Simulation summary

- monoclinic HfO2, (In_Hf + F_O) complex, charge 0, on the O site with 3 Hf at 2.04 to 2.14 Å, atom: Hf with 6 O at 2.05 to 2.19 Å and 1 F at 2.15 Å, 2.1 Å from the defect: PBEsol ΔSCF on r²SCAN geometries (remark: such values missed their lab check, which had only other elements; the frozen core may make Hf's shifts 10 to 20% too large) core-level Hf 4f binding-energy shift (relative to the perfect crystal) 0.30 eV
- amorphous SiO2 with an amorphous HfO2 overlayer, Hf atom (bonded to 7 O at 2.04 to 2.25 Å; 6.1 Å into the amorphous HfO2 from the interface) in a stack: r²SCAN ΔSCF on HSE06 geometries (remark: atoms' shifts narrowly missed their lab check; one small model of the interface; the frozen core made Hf's shifts 21% too large in test molecules) core-level Hf 4f binding-energy shift (relative to the mean line inside the amorphous HfO2) -0.03 eV